Sr2ScO3F (P4/nmm, tetragonal), (100) slab, 8.0 Å thick film; HSE; electron affinity: 1.0 eV
MgCuP (P63mc, hexagonal), (10-10) slab, 6.8 Å thick film; GGA-PBEsol; electron affinity: 4.4 eV
Sc4PtCu2Al (R-3m, rhombohedral), (11-20) slab, 4.6 Å thick film; r²SCAN; surface energy: 1.4 J/m²
NaMnSi2O6 clinopyroxene, neutral missing Mn atom, supercell size: 40 atoms; r²SCAN; net spin moment of the cell: 9 μB; largest spin moment on one atom: 2.615 μB
Hf6N2O (P-31m, trigonal), substitutional Se impurity at the N site, sublattice concentration 1/6; HSE; density of states within about 0.4 eV of the Fermi level: 0.439 states/eV per atom
UPtGe (Imm2); GGA-PBEsol; density of states within about 0.2 eV of the Fermi level: 1.977 states/eV per atom; spin polarisation near the Fermi level: 66.13 %; largest spin moment on one atom: 1.682 μB
Sc6Se2S3 (C2/m), P substituting for S (site 2 of 2), 1 in 9; HSE; substitution energy: 0.3 eV
Y2ZrPd9 (P4/mmm, tetragonal), neutral H interstitial defect, relative to the pure elements, supercell of 24 atoms; r2SCAN+SOC (remark: doubtful: it includes the strain energy of another functional's geometry); defect formation energy: -0.2 eV
La3Y3P2S4 (Cm, monoclinic); r²SCAN; density: 5.042 g/cm³; mean distance to the nearest neighbour: 2.816 Å; lattice constant a: 7.071 Å; lattice constant b: 12.22 Å; lattice constant c: 7.053 Å; β of the conventional cell: 109.3 °
CaPt2AlGe (P4/nmm, tetragonal), (100) slab, 6.1 Å thick film; r²SCAN; surface energy: 1.1 J/m²
MnAuAg (I4mm, tetragonal), (100) slab, 5.0 Å thick film; HSEsol; net moment: 1.6 μB per atom
Na6OTe2 (P-3m1), neutral Te interstitial, 27-atom cell, from the pure elements; HSE (remark: doubtful: it includes the strain energy of another functional's geometry); defect formation energy: 1.2 eV
ZrCoNiZn (F-43m, cubic); GGA-PBEsol; density of states within about 0.2 eV of the Fermi level: 0.828 states/eV per atom; mean Fermi velocity: 3.164 10⁵ m/s; elastic constant C11: 166.8 GPa; elastic constant C12: 172.2 GPa; elastic constant C44: 74.13 GPa
SnS2 (R-3m, rhombohedral), substitutional Ag impurity at the Sn site (site 1 of 2), sublattice concentration 1/12; LDA+U; theoretical gap between filled and empty levels: 0.000 eV
ordered SnS0.5Te0.5 (Pmc21, orthorhombic); PET-MAD-S 1.6 (machine-learned potential); energy of formation: -0.4 eV per atom
Mg4La2PtPd (Amm2, orthorhombic), (010) slab, 6.4 Å thick film; r2SCAN+D3(BJ)+SOC; work function: 3.2 eV
Y4ZnGa3 (Imm2, orthorhombic), (010) slab, 10.7 Å thick film; r²SCAN; surface energy: 1.4 J/m²
FePt2 (P63/mmc, hexagonal), (11-20) slab, 8.6 Å thick film; HSEsol (remark: doubtful: it includes the strain energy of another functional's geometry); surface energy: 1.9 J/m²
ordered Sc1.5Al0.5N (P63/mmc, hexagonal), substitutional C impurity at the N site, sublattice concentration 1/16; r²SCAN; substitution energy: 2.8 eV
TmPtP (P-6m2, hexagonal); GGA-PBEsol; volume: 19 Å³ per atom
NbAs2 (C2/m, monoclinic); MACE-MPA-0 (machine-learned potential); energy of formation: -0.5 eV per atom
Ti2Pt2In (P4/mbm, tetragonal), (100) slab, 7.4 Å thick film; HSEsol; density of states within about 0.2 eV of the Fermi level: 0.507 states/eV per atom
Y6GaBi2 (P31m, trigonal), substitutional La impurity at the Y site (11-fold site), sublattice concentration 1/18; TM; density of states within about 0.4 eV of the Fermi level: 1.312 states/eV per atom
La3IrAu (Cmcm, orthorhombic), neutral antisite Ir on the La sublattice (4-fold site), relative to the pure elements, supercell of 30 atoms; SevenNet-l3i5 (machine-learned potential); defect formation energy: 2.2 eV
LiAg3Br4 (I-42m, tetragonal), substitutional Pb impurity at the Li site, sublattice concentration 1/4; vdW-DF3-opt1 (remark: doubtful: it includes the strain energy of another functional's geometry); substitution energy: 3.3 eV
Hf3Si, (100)-cut slab, approximately 11 Å thick, with Ti on the outermost Hf sites; GGA-PBEsol; net moment: 0.1 μB per atom
Fe6PtPdNi2 (P4mm, tetragonal), (110) slab, 3.7 Å thick film; AM05; density of states within about 0.2 eV of the Fermi level: 1.073 states/eV per atom; spin polarisation near the Fermi level: -61.70 %; largest spin moment on one atom: 3.217 μB
RbNbS3 (Cm), As substituting for S (site 3 of 4), 1 in 18; DD-r2SCANH (remark: doubtful); theoretical widest gap near the Fermi level: 1.273 eV
LaOH (F-43m, cubic), (110) slab, 6.0 Å thick film; r2SCAN+rVV10; theoretical band gap: 3.3 eV
Ti3TaSn2 (P-3m1, trigonal), (10-10) slab, 8.1 Å thick film; HSE; theoretical band gap: 0.0 eV
Cd2Pb3Sn3S8 (Pmm2, orthorhombic); GGA-PBEsol; volume: 23 Å³ per atom
Rh2Co2Hg2AlGa (P-4m2); GGA-PBEsol; density of states within about 0.4 eV of the Fermi level: 0.886 states/eV per atom; spin polarisation near the Fermi level: -18.07 %; largest spin moment on one atom: 0.238 μB; energy of mixing from RhCoHgAl and RhCoHgGa in the F-43m structure: -1.309 meV/atom